Computed values

1. Ag2Cu3NiSn2 (Pm): DFT (PBEsol) formation energy per atom -0.01 eV atom⁻¹
2. WGeSi (#107): DFT (r2SCAN) (remark: doubtful: it includes the strain energy of another functional's geometry) formation energy per atom -0.06 eV atom⁻¹